Computed values

According to transition-state theory on rev-vdW-DF2//r2SCAN+rVV10, the reaction O-H* + Hf(NMe2)4 → O-Hf(NMe2)3* + HNMe2 (Hf(NMe2)4 = tetrakis(dimethylamido)hafnium) at a full inhibitor layer of bis(dimethylamino)dimethylsilane (bound by SiMe2(NMe2)2 + H* → SiC4H12N* + C2H7N; 1.7 per nm²) on amorphous HfO2 with 6.7 OH/nm² (1.19 nm² supercell, gas pressure 10 Pa) (remark: not checked against measurements; from a constrained structure, not a true saddle; includes a rearrangement of the surface; one patch of a glass that a learned potential made; the top may be a constrained point on the way into the layer; with estimated vibrations) has a log10(net TOF / s⁻¹) at 150 °C, without competing reactions of -13.5, a log10(net TOF / s⁻¹) at 250 °C, without competing reactions of -12.3 and a log10(net TOF / s⁻¹) at 350 °C, without competing reactions of -11.4.
At the r2SCAN+rVV10 level, the reaction Mo(CO)6 → Mo(CO)5* + CO* at a full inhibitor layer of ethanethiol (bound by EtSH → C2H5S* + ½ H2; 5.0 per nm²) on bare TiN(100) (1.78 nm² cell) shows a Bader net atomic charge of the reacting Ti at the saddle point of 1.89 e, a Bader net atomic charge of the reacting Mo at the saddle point of 1.37 e and a Bader net atomic charge of the reacting C at the saddle point of 0.83 e.
According to transition-state theory on r2SCAN+rVV10, methoxo(methyl)bis(methylcyclopentadienyl)hafnium adsorbed on alpha-cristobalite SiO2(101) with 4.9 surface hydroxyls per nm² present as single silanols (1.63 nm² supercell, gas pressure 10 Pa) (remark: not checked against measurements) has a log₁₀ of the equilibrium fractional surface coverage of the undissociated molecule at 250 °C, reactions excluded of -5.6.